amorphous SiO2 with Si-CH3 at a density of 4.1 nm⁻², one impact of a neutral 15 eV Ar atom, 0° incidence, aim 0.1 Å from the highest Si atom, line of flight 1.28 Å from H at +1.7 Å and 1.40 Å from C at +0.8 Å relative to the top, T_slab = 0 K / r2SCAN molecular dynamics (remark: the total energy wasn't well conserved; the error in the total energy is over a tenth of the energy lost; one trajectory, not a mean; a learned potential made the glass) / kinetic energy of the retained atoms at the end of the 557 fs run 2.55 eV / potential energy change at the end of the simulation (557 fs) 3.13 eV / total energy absorbed by the damping that represents the bulk at the final time of 557 fs 8.07 eV
baddeleyite-type HfO2, Sc_Hf–V_O, O site with 3 Hf ligands, mean bond length 2.08 Å, net spin moment 1 μB when the charge is 0 and 0 μB when it is -1, metastable geometry at charge -1 / DD-r2SCAN / ΔQ (0/-1) 2.68 amu^½ Å / maximum atomic displacement between charge states 0 and -1 0.16 angstrom
C-type Sc2O3, V_Sc–H_i, net charge 0, at the Sc lattice position having 6 O atoms 2.08 to 2.16 Å away / r2SCAN (remark: such values missed their lab check) / initial-state ΔEB(O 1s) w.r.t. perfect crystal (one atom at r = 3.7 Å from defect center, higher-valued of 2 site types at this r) 0.03 eV / O 1s EB(defective) − EB(pristine) in the initial-state picture for an atom 4.8 Å from the defect centre 2.79 eV
CHCHCH on Ir(100) / rev-vdW-DF2 (remark: this method missed its lab check) / E_form using CH4 gas and H2 gas as references 1.59 eV